DFT results

Q: What does DFT-r2SCAN give for monoclinic NbMg₈Sb₃N₁₂ in P2?
A: The calculated band gap E_g is 2.14 eV.

Task: estimate the DFT-r2SCAN result for orthorhombic Al₃WTaSi in C222₁.
Answer: atomic volume 15.3 Å³ per atom

As measured, Nb2O5 (phase not stated) has a band gap of 3.4 eV (approximate).
Q: What does RPBE give for monoclinic niobium(V) oxide (Nb₂O₅) in C2/m (compare: structure)?
A: The E_g (RPBE) is 2.65 eV.

Task: estimate the DFT-r2SCAN result for orthorhombic WGdN₃(001) in Pna2₁ (remark: may be polar).
Answer: specific surface energy 1.76 J/m2

Q: What does the study of doping limits (r2SCAN+rVV10, against HSE06's band edges) give for orthorhombic InSmSrSeS₃ in Pnma?
A: The n-type Fermi-level pinning position below the conduction band edge is 0.79 eV, the Fermi-level limit for hole doping, measured upward from the top of the valence band is 1.07 eV and the lower of the n-type and p-type doping limits is 0.79 eV.

Q: What does r2SCAN+rVV10 give for triclinic V₅CrF₂₄ in P1̄?
A: The elastic shear modulus is 25 GPa and the modulus of elasticity is 59 GPa.

Task: estimate the r2SCAN+rVV10 result for the (10-12) surface of AlB2-type MgB2 in P6/mmm.
Answer: specific surface energy 2.28 J/m2

Task: estimate the DFT-r2SCAN result for orthorhombic Cu₂Ni in Immm.
Answer: bulk modulus B_0 186 GPa